{"compound": "kesterite Na2ZnSnS4", "method": "DFT-r2SCAN", "volumetric mass density [g/cm^3]": 3.03, "E_hull (compound itself excluded from the hull) [meV/atom]": 28, "cohesive energy per atom [eV/atom]": 3.33}
{"compound": "monoclinic Fe2VO5", "space_group": "C2/c", "method": "r²SCAN+U", "E_form [eV/atom]": -1.96}
{"compound": "tetragonal Sc2TaGa2", "space_group": "I41/amd", "method": "DFT-PBE", "volume per atom [A^3/atom]": 19.8}
{"compound": "monoclinic LaTaN2I2", "space_group": "P2/m", "method": "r²SCAN+rVV10", "E_form [eV/atom]": -1.36}
{"compound": "BeMnF4", "space_group": "Cmcm", "method": "r²SCAN+U", "volumetric mass density [g/cm^3]": 3.26, "E_hull (compound itself excluded from the hull) [meV/atom]": 25}
{"compound": "tetragonal CsMoBr3", "space_group": "I4/mcm", "method": "r²SCAN+U+rVV10", "volume per atom [A^3/atom]": 33.9}
{"compound": "triclinic LiCu3Tc2O6", "space_group": "P-1", "method": "r²SCAN+rVV10", "theoretical band gap [eV]": 0.93}
{"compound": "Mg3PCl3", "space_group": "Pm-3m", "system": "start: HSE06", "method": "GW (G0W0 from HSE06)", "theoretical band gap [eV]": 4.56}